* non-crystalline Ga-Zn oxide of metal composition Ga:Zn = 2:1, O atom (bonded to 2 Ga and 1 Zn; 2.65 Å from the defect) at an O vacancy holding one H (charge -1; as H on metal; the missing O was bonded to 3 Ga; nearest metals Ga at 1.5 Å, Ga at 1.7 Å, Ga at 2.1 Å, Zn at 3.6 Å and Ga at 3.6 Å): HSE06 on r²SCAN geometries (remark: such values missed their lab check; a learned potential made the glass; metals trap two of the electrons) NQCC C_Q for ¹⁷O 5.62 MHz
* amorphous InGaZnO_x (In/Ga/Zn molar ratio 1/1/2), O atom (bonded to 1 In, 1 Ga and 1 Zn; 3.49 Å from the defect) at interstitial H (charge -1; as a hydroxyl; nearest metals Zn at 2.5 Å, Zn at 2.6 Å, Ga at 2.7 Å, In at 2.9 Å and Zn at 3.0 Å): LAK on r²SCAN geometries (remark: such values missed their lab check; a learned potential made the glass; metals trap two of the electrons, and in HSE06 such forms are almost never as stable as charge +1; includes a lasting rearrangement of the glass) NQCC C_Q for ¹⁷O 4.39 MHz